First-principles data

crystal, space group, case, method, remark, transition level ε(1+/0) measured from the VBM [eV], transition level ε(1+/0) measured down from the CBM [eV], transition level ε(0/1-) measured from the VBM [eV], transition level ε(0/1-) measured down from the CBM [eV]
clinoenstatite (MgSiO3), P21/c, "Pr on Mg's site, site 4e at 0.24 0.01 0.46", r2SCAN with HSE06 band edges, 4f levels left out, 5.78, 0.94, 5.79, 0.94